First-principles data

## Cu2TiS4 in Imma
r2SCAN meta-GGA results
real part ε1 of the complex permittivity for 633 nm light: 0.30
imaginary part of the dielectric constant at a wavelength of 633 nm: 13

## HPC-Bi2O3
r²SCAN shifted to the HSE06 gap results
calculated E_onset − Eg: 0.27 eV
absorption threshold for vertical transitions at α = 10 μm⁻¹: 3.58 eV
absorption coefficient at 589 nm from direct transitions: 0.00 per μm
theoretical maximum power conversion efficiency of a 0.5 μm thick solar cell from direct absorption: 7.2 %

## Ba6BiP2I3 in C2/m
r²SCAN+rVV10 results
calculated band gap: 0.83 eV

## As2ZnZr6 in P-62m
r2SCAN meta-GGA results
average Bader charge of Zr: 0.92 e
average Bader charge of Zn: -1.75 e
average Bader charge of As: -1.89 e